Calculated properties

CoGe [Pnma] / r2SCAN meta-GGA / ρ_calc: 8.37 g/cm³ / E_compound − E_competing phases: -83 meV/atom / cohesive energy per atom: 4.41 eV atom⁻¹ [experimental value: CoGe (Ni3Sn4 type, C2/m): density 8.24 g/cm³ (pycnometric)]
IST (In3SbTe2) [Immm] / r2SCAN+rVV10 / current spin polarization (I_maj − I_min)/(I_maj + I_min): 0.00 % / r.m.s. velocity on the Fermi surface: 11.66 10⁵ m/s / min. plasma freq. over all directions: 5.45 eV / resistivity–MFP product: 17.3 10⁻¹⁶ Ω m² / ρ × λ (best axis): 14.8 10⁻¹⁶ Ω m² / resistivity–mean free path product along the least favorable axis: 19.7 10⁻¹⁶ Ω m²
Ca4SbBr5 [P2/m] / HSE06 hybrid DFT / calculated lowest direct bandgap: 2.08 eV
BaMo4O8 [P-1] / r2SCAN meta-GGA / enthalpy of formation: -2.25 eV atom⁻¹
Cu2TiTa3O11 [Cc] / r2SCAN+U / calculated lowest direct bandgap: 0.44 eV
MgAu4Zn3 [P4/mmm] / phonons alone in r2SCAN, at 300 K / electron MFP at 300 K from r²SCAN: 9.6 nm
NaLaAl3Si5 [P3m1] / r2SCAN meta-GGA / mean atomic volume: 21.4 Å³/atom
CsNdO2 [P63/mmc], carriers: electrons / PBEsol, with the gap widened to HSE06's (remark: 4f levels left out) / electronic part of the relative permittivity after widening the bandgap to that of HSE06: 3.8 / static dielectric constant with the band gap corrected to the HSE06 value: 24.3
TiNbO3N [C2/m] / r2SCAN+U (remark: without LO-TO splitting) / ω_max(Γ): 890 cm-1
Li2AuTaTe4 [P-42m], temperature: 300, mass of: Au, mass: 63.5 / Boltzmann equation in r2SCAN, with Au's mass set to 63.5 / coherence fraction κC/(κP + κC) at 300 K from r2SCAN BTE calculations with one element's mass modified: 2.22 % / 4-phonon to total scattering rate ratio τ_4ph⁻¹/τ_tot⁻¹ for heat-carrying modes with one element's mass rescaled (phonon BTE, r2SCAN, 300 K): 38.4 % / mean free path Λ50 at which the normalized cumulative κ_lat reaches 0.5 (r²SCAN BTE, one element's mass modified, T = 300 K): 91.8 nm / a-axis lattice thermal conductivity κ_lat at 300 K with mass substitution on one element (r2SCAN, phonon BTE): 1.58 W m⁻¹ K⁻¹ / b-axis lattice thermal conductivity at 300 K (BTE, r2SCAN) with the atomic mass of one element changed: 1.58 W m⁻¹ K⁻¹ / phonon thermal conductivity in the c direction at 300 K from the BTE with r2SCAN force constants and one element assigned a different mass: 3.83 W m⁻¹ K⁻¹
Ti5Ge3O16 [P-4m2] / r2SCAN+U / magnetization M: 0.00 μB/atom
beryllium sulfide (BeS) [P4_2/mnm], (301) slab / r2SCAN+rVV10 / surface energy per unit area: 0.69 J/m2
InAs7Se12 [Pmc2_1] / r2SCAN+rVV10 / enthalpy of formation: -0.15 eV atom⁻¹
Hf2Rh5PtB [P4/mmm] / r2SCAN, at 300 K with vibrations / V(300 K) from r2SCAN with phonon contributions: 14.47 Å³/atom
Ca4SnTe5 [C2/m] / r2SCAN+rVV10 / magnetization M: 0.00 μB/atom
Sc4TaN5 [I4/m] / r2SCAN meta-GGA / ρ_calc: 6.48 g/cm³ / E_compound − E_competing phases: 25 meV/atom / cohesive energy per atom: 6.84 eV atom⁻¹ / N(EF): 0.22 per eV per atom
Ge3P4 [I-42m] / r2SCAN meta-GGA / shear modulus μ: 45 GPa / Young's modulus E: 108 GPa
CaGeSi4 [P-3m1] / r2SCAN meta-GGA / energy width of the hyperbolic regime: 0.00 eV / metric chroma (C*): 2 / L* value: 73 / CIELAB a*: -1 / b* color value (+ yellow, − blue): -2 / solar absorptance αs (flat surface): 60 %
Sr2AuSb [Fm-3m] / r2SCAN meta-GGA / enthalpy of formation: -1.07 eV atom⁻¹
niobium diarsenide (NbAs2) [C2/m], (40-1) slab / r2SCAN meta-GGA / surface energy per unit area: 1.36 J/m2
NaPb2LaSnSe5 [R3m], (11-20) surface / r2SCAN meta-GGA / surface energy per unit area: 0.51 J/m2
Tb3Al [Pm-3m] / r2SCAN meta-GGA / shear modulus μ: 35 GPa / Young's modulus E: 86 GPa
GaSnBi [R3m] / r2SCAN+rVV10 / mean atomic volume: 26.0 Å³/atom
RbRaYWO6 [F-43m], temperature: 900, bands: hse06, carriers: electrons, doping: 19 / perturbation theory (r2SCAN) / ion-clamped dielectric constant passed to AMSET: 4.4
Hf4CN3 [Pm-3m] / r2SCAN meta-GGA / energy width ΔE of the transparent range above the lowest plasmon resonance: 0.00 eV / energy width of the hyperbolic regime: 0.00 eV / metric chroma (C*): 35 / L* value: 92 / CIELAB a*: -10 / b* color value (+ yellow, − blue): 34
silicon carbide (SiC) [P-3m1], (01-13) slab / r2SCAN meta-GGA / surface energy per unit area: 3.25 J/m2 [experimental value: SiC (phase not stated): mean surface energy 2.8 J/m² (ceramic)]
ZrPdSb [Pnma] / r2SCAN meta-GGA / ρ_calc: 8.97 g/cm³ / cohesive energy per atom: 4.92 eV atom⁻¹ / N(EF): 0.41 per eV per atom
CrMnCo4GaSn [P4/mmm], (111) slab / r2SCAN meta-GGA / WF: 4.20 eV
double perovskite Cs2NaScF6 / r2SCAN meta-GGA / B0: 42 GPa
Zn3Ru8Te19 [Pmn2_1] / r2SCAN, of the electrons alone, at long wavelengths / index of refraction: 3.946 / birefringence: 0.336
Cu3Si [Pmmn] / r2SCAN, Reuss's bound at 300 K / r2SCAN Reuss-averaged bulk modulus at 300 K: 149.8 GPa
Cs11BaYZr5As12 [P1] / HSE06 hybrid DFT / calculated bandgap energy: 1.24 eV